DFT results

| crystal | symmetry | method | result |
|---|---|---|---|
| Cr8Ru | I4/mmm | PBEsol | density of states within about 0.2 eV of the Fermi energy 0.994 states/eV per atom |
| SnFeTh₂N₂As₂ | P4̄m2 | PBEsol | density of states within about 0.2 eV of the Fermi energy 0.315 states/eV per atom; spin polarisation of the electronic states near the Fermi level -65.58 %; maximum site-projected spin moment 2.327 μ_B |